DFT results

At the SevenNet-0+D3(BJ) (machine-learned potential) level, low quartz (silicon dioxide) (+1.2% strain applied along the [0001] axis) shows a strain energy of 0.530 meV atom⁻¹ and a uniaxial stress (+ tensile, − compressive) of 1.120 GPa.

According to DFT (r2SCAN), BaMgF2I2 in Cm (remark: doubtful) has a directionally averaged hole effective mass (harmonic mean) of 1.032 m_e.